Calculated properties

- Sc4Te4Se (C2/m): r2SCAN+rVV10 density 5.44 g/cm³, energy above competing phases 34 meV/atom, cohesive energy 4.78 eV/atom, states at Fermi level 0.44 per eV per atom
- Cu3Ti2O6 (C2/m): r2SCAN+U density 4.59 g/cm³, energy above competing phases 60 meV/atom
- Mg4Ta2WO12 (R-3): r²SCAN density 6.88 g/cm³, energy above competing phases 44 meV/atom, cohesive energy 6.32 eV/atom
- Sc2TcAu (P4/mmm): r²SCAN density 8.92 g/cm³, energy above competing phases 11 meV/atom, cohesive energy 5.03 eV/atom, states at Fermi level 0.50 per eV per atom
- VF3 (Cmcm): r²SCAN density 3.04 g/cm³, energy above competing phases 5 meV/atom, cohesive energy 5.11 eV/atom [experiment: VF3 (R-3c): cohesive energy 5.09 eV per atom (heats of formation); VF3 (rhombohedral, R-3c): density 3.46 g/cm³ (X-ray)]
- CuBe2AlO4 (R-3m): r2SCAN+U density 4.31 g/cm³
- La2Ta3O8S2 (Pnnm): r²SCAN density 7.51 g/cm³, energy above competing phases -15 meV/atom, cohesive energy 7.12 eV/atom
- CsInO2 (Pbca): r2SCAN+rVV10 density 5.63 g/cm³, energy above competing phases 16 meV/atom, cohesive energy 4.01 eV/atom
- CaCo2MnO6 (Cm): r²SCAN density 4.53 g/cm³, energy above competing phases 19 meV/atom, cohesive energy 5.17 eV/atom
- NbWTc2 (Fm-3m): r²SCAN density 12.64 g/cm³, energy above competing phases 16 meV/atom, cohesive energy 6.93 eV/atom, states at Fermi level 0.72 per eV per atom
- BaNi2 (P2_1/m): r2SCAN+rVV10 density 5.11 g/cm³, energy above competing phases 86 meV/atom, cohesive energy 3.93 eV/atom, states at Fermi level 0.87 per eV per atom
- Nb2Be17 (R-3m): GGA-PBEsol density 3.39 g/cm³, states at Fermi level 0.21 per eV per atom [experiment: density 3.23 g/cm³ (hR19)]